Simulation summary

## tetragonal AlMn4B5O12Te in I-4
r2SCAN+U results
E_form: -2.4 eV/atom

## orthorhombic Ru2P2S in Pnnm
r2SCAN+rVV10 results
E_form: -0.5 eV/atom

## hexagonal Ac2O2Se in P63/mmc
r2SCAN+rVV10 results
E_form: -3.4 eV/atom

## Co3In3P4 in Pm
r2SCAN+rVV10 results
E_form: -0.3 eV/atom